First-principles data

We ran AM05 on Y3ScO6 (space group R3, #146) and found that its calculated energy band gap is 4.61 eV.

When Y4AsPS3 (space group P-6m2, #187) is calculated with LDA, the cell volume per atom is 23.5 Å³ per atom.

When a neutral selenium-site vacancy in ordered Ta0.5Nb0.5S1.5Se0.5 (space group P3m1, #156) (periodic cell with 24 atoms) is calculated with rev-vdW-DF2, the mean outward displacement of first-shell atoms from the defect site is 0.152 angstrom and the maximum atomic displacement in the host lattice is 0.406 angstrom.

We ran PBE on ordered Mg2AsBr0.75Cl0.25 (space group R-3m, #166) and found that its crystal density is 3.467 g/cm^3, its mean distance to the closest neighbouring atom is 2.751 angstrom, its unit cell dimension a is 8.077 angstrom, its c-axis lattice parameter is 19.56 angstrom, its average bond length from Br to its 6 closest atoms is 3.085 angstrom and its average bond length from Cl to its 6 closest atoms is 3.074 angstrom.